α-cristobalite SiO2(101) slab with 4.9 single Si–OH groups per square nanometer of surface, reaction Y-O-H* + ZnEt2 → Y-O-ZnEt* + C2H6 (next cycle's ligand exchange; following O-H* + YCp3 → O-Y(C5H5)2* + CpH and then O-Y(C5H5)2* + H2O → O-Y(C5H5)(OH)* + CpH and then O-Y(C5H5)(OH)* + H2O → O-Y(OH)2* + CpH; the grafted Y is bonded to three O and one OH of the surface), in-plane supercell area of 1.63 nm²; transition-state theory on r²SCAN+rVV10 (remark: this method missed its lab check on barriers; a surface group had already gained or lost an atom, unlike in the equation; the reference surface relaxed to a lower form; the starting fragment isn't quite the equation's); log10 k for the surface reaction of the adsorbed reactant (k in s⁻¹, 400 °C) 3.8
Si0.5Ge0.5(100) with each Si–Ge dimer capped by OH at Si and H at Ge, alternating sides along the row, etch step (*Ge)2(*GeH)Si(OH) + HF(g) + HF(g) → (*Ge)(*GeH)SiF(OH) + *GeH + HF(g) (HF breaking the Si-Ge back bond, with a second HF as the proton's relay), at the Si atom initially bonded to one O (1.66 Å) and three Ge (2.39, 2.39, 2.46 Å), 2.39 Å bond cleaved, 1.22 nm² surface cell; transition-state theory on r²SCAN+rVV10 (remark: this method missed its lab check on barriers; one random arrangement of the alloy); log₁₀ of the surface reaction rate constant k (s⁻¹) from the adsorbed state at 25 °C -8.9; log₁₀ of the surface reaction rate constant k (s⁻¹) from the adsorbed state at 250 °C 0.3; log₁₀ of the surface reaction rate constant k (s⁻¹) from the adsorbed state at 600 °C 5.3
hydroxylated α-Al2O3(0001) slab carrying 15.3 bridging OH groups per square nanometre, reaction O-H* + (O)2Si(OEt)2* → (O)3Si(OEt)* + EtOH (later ligand exchange; following O-H* + Si(OEt)4 → O-Si(OEt)3* + EtOH and then O-H* + O-Si(OEt)3* → (O)2Si(OEt)2* + EtOH; the grafted Si is bonded to two O of the surface), in-plane supercell area of 1.37 nm²; transition-state theory on RPBE//r²SCAN+rVV10 (remark: r2SCAN+rVV10 missed its lab check on barriers); log₁₀ k at 100 °C (barrier crossing, k in s⁻¹) -1.1; log₁₀ k at 200 °C (barrier crossing, k in s⁻¹) 1.9; log₁₀ k at 300 °C (barrier crossing, k in s⁻¹) 3.8; log₁₀ k at 400 °C (barrier crossing, k in s⁻¹) 5.2
β-Si3N4(0001) with 6.0 NH2 and 6.0 NH per nm², reaction N-H* + SiHMe(OEt)2 → N-SiHMe(OEt)* + EtOH (first ligand exchange), 1.50 nm² cell; transition-state theory on HSE06-D3(BJ)//r²SCAN+rVV10 (remark: r2SCAN+rVV10 missed its lab check on barriers; a higher saddle may lie on the way); log10 k for the surface reaction of the adsorbed reactant (k in s⁻¹, 100 °C) -4.9; log10 k for the surface reaction of the adsorbed reactant (k in s⁻¹, 200 °C) -1.4; log10 k for the surface reaction of the adsorbed reactant (k in s⁻¹, 300 °C) 0.9; log10 k for the surface reaction of the adsorbed reactant (k in s⁻¹, 400 °C) 2.5
otherwise bare GaSb(110), reaction Ga(CH3)2* → GaCH3* + CH3* (decomposition of an adsorbed fragment; the group's CH3 moves to a surface Ga atom that is three or more bonds from its site, and its Ga atom bonds to a surface Sb atom that is two bonds from its site) at two bonded surface atoms (Ga-CH3 and Sb-Ga(CH3)2), A = 1.58 nm² per surface cell; transition-state theory on r²SCAN+rVV10 (remark: this method missed its lab check on barriers; a lower path may exist); common logarithm of the rate constant in s⁻¹ for going from the path's initial state over the barrier at 400 °C 5.3; common logarithm of the rate constant in s⁻¹ for going from the path's initial state over the barrier at 550 °C 6.6; common logarithm of the rate constant in s⁻¹ for going from the path's initial state over the barrier at 700 °C 7.5
a-Si2N2O (1.7 NH2 nm⁻², 3.4 OH nm⁻², 3.4 NH nm⁻²), etch step (*O)SiF3 + HCl(g) → *OH + SiClF3(g) (HCl breaking the last Si-O back bond; once the site has reacted with 2 HF; the site also has a dative bond to *NH2), reactive Si, pre-reaction bond lengths F 1.64, F 1.64, F 1.67, N 1.75, O 1.77 Å, 1.77 Å bond broken, 1.18 nm² supercell; transition-state theory on HSE06-D3(BJ)//r²SCAN+rVV10 (remark: r2SCAN+rVV10 missed its lab check on barriers; a higher saddle may lie on the way; a proton is already shared or passed in the adsorbed state; its edge-sharing tetrahedra may be unusually reactive; one patch of a glass that a learned potential made; one site of one small amorphous model; other bonds change too; the reference surface relaxed to a lower form; the surface is metastable, as it has a lower form); log₁₀ of the surface reaction rate constant k (s⁻¹) from the adsorbed state at 25 °C -34.9; log₁₀ of the surface reaction rate constant k (s⁻¹) from the adsorbed state at 250 °C -14.2; log₁₀ of the surface reaction rate constant k (s⁻¹) from the adsorbed state at 600 °C -3.1
Si(100)-(2×1) with one Si–OH and one Si–H on every dimer (same-side OH ordering along the row), reaction O-H* + O-Sn(NMe2)3* → (O)2Sn(NMe2)2* + HNMe2 (later ligand exchange; following O-H* + Sn(NMe2)4 → O-Sn(NMe2)3* + HNMe2; the grafted Sn is bonded to one O of the surface), in-plane supercell area of 1.18 nm²; transition-state theory on RPBE//r²SCAN+rVV10 (remark: r2SCAN+rVV10 missed its lab check on barriers; may be largely strain); log₁₀ k at 100 °C (barrier crossing, k in s⁻¹) 7.5; log₁₀ k at 200 °C (barrier crossing, k in s⁻¹) 8.5; log₁₀ k at 300 °C (barrier crossing, k in s⁻¹) 9.2; log₁₀ k at 400 °C (barrier crossing, k in s⁻¹) 9.7
Ge(111) surface with each topmost Ge atom bonded to one H atom, etch step (*Ge)GeHCl2 → *GeH + GeCl2(g) (GeCl2 leaving), simulation cell of 1.25 nm²; transition-state theory on RPBE//r²SCAN+rVV10 (remark: r2SCAN+rVV10 missed its lab check on barriers); log₁₀ k at 25 °C (barrier crossing, k in s⁻¹) -10.8; log₁₀ k at 250 °C (barrier crossing, k in s⁻¹) -0.7; log₁₀ k at 600 °C (barrier crossing, k in s⁻¹) 4.8
bare InAs(110) surface, reaction MeOH → OMe* + H* (dissociative adsorption), A = 1.57 nm² per surface cell; transition-state theory on rev-vdW-DF2//r²SCAN+rVV10 (remark: r2SCAN+rVV10 missed its lab check on barriers); log10 k (s⁻¹) for barrier crossing from the adsorbed state, 300 °C 1.3; log10 k (s⁻¹) for barrier crossing from the adsorbed state, 400 °C 3.0
NiCl2(10-14) slab, ligand transfer Cl* + SiI(CH3)3 → I* + SiCl(CH3)3, which hands I to a top Ni atom (originally bonded to 5 Cl), surface area of 1.44 nm² per cell; transition-state theory on r²SCAN+rVV10 (remark: this method missed its lab check on barriers); log10 k (k in s⁻¹) at 150 °C, starting from the adsorbed state -0.3; log10 k (k in s⁻¹) at 250 °C, starting from the adsorbed state 2.1; log10 k (k in s⁻¹) at 350 °C, starting from the adsorbed state 3.8
adsorbate-free bixbyite In2O3(111), etch step SOCl2(g) → Cl (on 2 In) + SOCl (on 1 In and 1 O), with the surface's In-O parted (SOCl2 breaking its S-Cl bond), simulation cell of 1.78 nm²; transition-state theory on rev-vdW-DF2//r²SCAN+rVV10 (remark: not checked against measurements); log₁₀ of the surface reaction rate constant k (s⁻¹) from the adsorbed state at 25 °C 10.2; log₁₀ of the surface reaction rate constant k (s⁻¹) from the adsorbed state at 250 °C 11.3; log₁₀ of the surface reaction rate constant k (s⁻¹) from the adsorbed state at 600 °C 11.9
hydroxylated m-HfO2(-111) (2.3 terminal OH nm⁻², 2.3 bridging OH nm⁻²), reaction O-H* + Cu(dmap)2 → O-Cu(dmap)* + Hdmap (first ligand exchange; dmap = 1-dimethylamino-2-propoxo), A = 1.31 nm² per surface cell; transition-state theory on rev-vdW-DF2//r²SCAN+rVV10 (remark: r2SCAN+rVV10 missed its lab check on barriers; the products lie above the transition state); log10 k (s⁻¹) for barrier crossing from the adsorbed state, 100 °C 10.9; log10 k (s⁻¹) for barrier crossing from the adsorbed state, 200 °C 11.3; log10 k (s⁻¹) for barrier crossing from the adsorbed state, 300 °C 11.5; log10 k (s⁻¹) for barrier crossing from the adsorbed state, 400 °C 11.7
hydroxylated β-Ga2O3(010) with 5.8 terminal and 5.8 bridging OH/nm², reaction O-H* + Sn(OMe)4 → O-Sn(OMe)3* + MeOH (first ligand exchange), A = 1.37 nm² per surface cell; transition-state theory on r²SCAN+rVV10 (remark: this method missed its lab check on barriers; a higher saddle may lie on the way; other bonds change too; the products lie above the transition state); log10 k (s⁻¹) for barrier crossing from the adsorbed state, 100 °C -6.6; log10 k (s⁻¹) for barrier crossing from the adsorbed state, 200 °C -2.4; log10 k (s⁻¹) for barrier crossing from the adsorbed state, 300 °C 0.4; log10 k (s⁻¹) for barrier crossing from the adsorbed state, 400 °C 2.3
monoclinic ZrO2(-111), hydroxylated with 2.3 nm⁻² terminal OH, 2.3 nm⁻² bridging OH and 2.3 nm⁻² H2O, reaction O-H* + AlMe2(OiPr) → O-AlMe(OiPr)* + CH4 (first ligand exchange), A = 1.33 nm² per surface cell; transition-state theory on ωB97M-V//r²SCAN+rVV10 (remark: r2SCAN+rVV10 missed its lab check on barriers; other bonds change too); log10 k (s⁻¹) for barrier crossing from the adsorbed state, 100 °C 4.1; log10 k (s⁻¹) for barrier crossing from the adsorbed state, 200 °C 6.0; log10 k (s⁻¹) for barrier crossing from the adsorbed state, 300 °C 7.2; log10 k (s⁻¹) for barrier crossing from the adsorbed state, 400 °C 8.0
hydroxylated anatase TiO2(001), with 4.7 terminal OH per nm², reaction O-H* + O-TiBr3* → (O)2TiBr2* + HBr (later ligand exchange; following O-H* + TiBr4 → O-TiBr3* + HBr; the grafted Ti is bonded to one O and one OH of the surface), 1.28 nm² cell; transition-state theory on HSE06-D3(BJ)//r²SCAN+rVV10 (remark: r2SCAN+rVV10 missed its lab check on barriers); log10 k (k in s⁻¹) at 100 °C 7.0; log10 k (k in s⁻¹) at 200 °C 8.2; log10 k (k in s⁻¹) at 300 °C 8.9; log10 k (k in s⁻¹) at 400 °C 9.4
OH-terminated amorphous Ta2O5 (4.7 OH nm⁻²), reaction O-AlMe2* + H2O → O-AlMe(OH)* + CH4 (co-reactant's ligand exchange; following O-H* + AlMe3 → O-AlMe2* + CH4; the grafted Al is bonded to one O and one OH of the surface), in-plane supercell area of 1.27 nm²; transition-state theory on RPBE//r²SCAN+rVV10 (remark: r2SCAN+rVV10 missed its lab check on barriers; a lower path may exist; one patch of a glass that a learned potential made); log10 k for the surface reaction of the adsorbed reactant (k in s⁻¹, 300 °C) 4.1
clean Si(001)-2×1 whose outermost atomic layer is As, reaction Ga (adatom) + As (top layer) → Ga (top layer) + As (adatom) (an adatom's exchange into the top layer), A = 2.36 nm² per surface cell; transition-state theory on r²SCAN+rVV10 (remark: not checked against measurements); log10 k (k in s⁻¹) at 400 °C 1.0; log10 k (k in s⁻¹) at 600 °C 3.7; log10 k (k in s⁻¹) at 800 °C 5.4; log10 k (k in s⁻¹) at 1000 °C 6.5
otherwise H-covered 4H-SiC(0001) with bilayer steps, reaction SiH2Cl* + H* → SiH2* + HCl(g) (elimination from an adsorbed fragment; the group's Cl leaves with the other site's H, and its Si atom bonds to that site) at an atom of a step's edge and a top atom bonded to it (C-SiH2Cl and Si-H), 2.62 nm² cell; transition-state theory on ωB97M-V//r²SCAN+rVV10 (remark: not checked against measurements; the reference surface relaxed to a lower form); log10 k (k in s⁻¹) at 1100 °C 2.7; log10 k (k in s⁻¹) at 1350 °C 4.5; log10 k (k in s⁻¹) at 1600 °C 5.8
(110) surface of diamond covered with hydrogen except at the reaction site, reaction B(CH3)3(g) → B(CH3)2* + CH3* (dissociative adsorption) at two bonded surface atoms (bare C and bare C), A = 1.07 nm² per surface cell; transition-state theory on HSE06-D3(BJ)//r²SCAN+rVV10 (remark: r2SCAN+rVV10 missed its lab check on barriers; a higher saddle may lie on the way); log10 k (s⁻¹) for barrier crossing from the adsorbed state, 700 °C 5.9; log10 k (s⁻¹) for barrier crossing from the adsorbed state, 900 °C 7.0; log10 k (s⁻¹) for barrier crossing from the adsorbed state, 1100 °C 7.8
bare TiN(100) surface, reaction SiH3* → SiH2* + H* (further dissociation; following SiH3(NiPr2) → SiH3* + NiPr2*; the grafted Si is bonded to no atom of the surface), A = 1.16 nm² per surface cell; transition-state theory on rev-vdW-DF2//r²SCAN+rVV10 (remark: not checked against measurements); log10 k (k in s⁻¹) at 100 °C 1.2; log10 k (k in s⁻¹) at 200 °C 3.6; log10 k (k in s⁻¹) at 300 °C 5.1; log10 k (k in s⁻¹) at 400 °C 6.2